DFT results

DFT-PBEsol predicts that cubic PbTiO3 in No. 221 (on the lattice of PbZrO3) has a bulk modulus B of 82 GPa. Experiment gives unstrained PbTiO3 (tetragonal perovskite, P4mm) a bulk modulus of 88 GPa (single crystal, Brillouin light scattering).